Simulation summary

When the reaction 1/2 H2(g) → H(surface) on originally adsorbate-free Si(111) in the (2×2) adatom/rest-atom reconstruction, with 3.9 H nm⁻² added by adsorption (1.53 nm^2 surface supercell) is calculated with r2SCAN+rVV10 (remark: this method missed its lab check on metals), the coverage-averaged reaction energy, 0 → this coverage is -0.89 eV and the interval-averaged reaction energy (coverage from 2.6/nm² to the current coverage) is -0.59 eV.
When the etch step *WBr3 + *Br → WBr4(g) (the W is an adatom, and takes Br from the terrace) on (110) surface of tungsten carrying 3.5 Br per nm² on the terrace (1.13 nm^2 surface supercell) is calculated with RPBE//r2SCAN+rVV10 (remark: not checked against measurements; the initial surface has a lower form; the products lie above the transition state; the saddle covers only part of the step; the saddle may be that of another motion), the activation energy is 0.12 eV.
We ran HISS on H interstitial in amorphous InGaZnO₄ (mean over samples, EF = Ec, versus ½H₂) (remark: a learned potential made the glass; not checked against measurements) and found that its formation energy E^f[X^q] of the lowest-energy site, q = +1 is -0.77 eV and its formation energy at the energetically preferred site for net charge -1, taking only the hydride form for the -1 state is 0.26 eV.
We ran rev-vdW-DF2 on Si-terminated HfSi(210) (lattice constants b < c < a) with adsorbed CH₂CHC and found that its q_ads (Bader) is -1.59 e, its work function shift on adsorption at 1 adsorbate per 1.07 nm² is -0.02 eV and its maximum harmonic vibrational wavenumber of the adsorbate is 3121 cm⁻¹.